Calculated properties

Ti2TaVC2 in Cm, monoclinic by AM05 => density of states within about 0.2 eV of the Fermi level 0.740 states/eV per atom
LaAg4Zn in Cmmm by SCAN+rVV10 => density of states within about 0.2 eV of the Fermi level 0.543 states/eV per atom
Mg6Pd2Cu in P-3m1, trigonal by r²SCAN+SOC => density of states within about 0.2 eV of the Fermi level 0.345 states/eV per atom
Ni5AuSn2 in Amm2, orthorhombic by PBEsol => density of states within about 0.2 eV of the Fermi level 0.602 states/eV per atom, shear modulus (Hill average) 55.96 GPa, Young's modulus (Hill average) 152.1 GPa, Poisson's ratio (Hill average) 0.359, longitudinal speed of sound in a polycrystal 4.753 km/s, transverse speed of sound in a polycrystal 2.229 km/s
TiMo7 in P4/mmm, tetragonal, under biaxial strain of -2% in the (001) plane by LDA => density of states within about 0.2 eV of the Fermi level 0.502 states/eV per atom
Zn3CdO4 in Pmmm, orthorhombic by LDA (VWN) => density of states within about 0.2 eV of the Fermi level 0.040 states/eV per atom
SrAuZn in Imma, orthorhombic, in the SrRhZn lattice by HISS+SOC => density of states within about 0.2 eV of the Fermi level 0.452 states/eV per atom
full-Heusler TiCo2Ge by HSE06 (remark: doubtful) => density of states within about 0.2 eV of the Fermi level 0.111 states/eV per atom, spin polarisation near the Fermi level 99.81 %, largest spin moment on one atom 1.378 μB
SrCaF2 in R-3m, rhombohedral by LDA => density of states within about 0.2 eV of the Fermi level 0.213 states/eV per atom, shear modulus (Hill average) 23.56 GPa, Young's modulus (Hill average) 62.13 GPa, elastic constant C11 94.52 GPa, elastic constant C12 41.63 GPa, elastic constant C13 38.19 GPa
VRuPtAu in Pmmm, orthorhombic by PBEsol+SOC => density of states within about 0.2 eV of the Fermi level 1.004 states/eV per atom, largest spin moment on one atom 0.910 μB, largest orbital moment on one atom, in size 0.023 μB
ThSiSe in I4/mmm, tetragonal, strained +1.5% in shear between [110] and [001] by r²SCAN => density of states within about 0.2 eV of the Fermi level 0.110 states/eV per atom, energy relative to the unstrained cell 1.010 meV/atom, shear stress 0.911 GPa
BaZn2GaSi in I4mm, tetragonal by PBEsol+D3(BJ)+U => density of states within about 0.2 eV of the Fermi level 0.307 states/eV per atom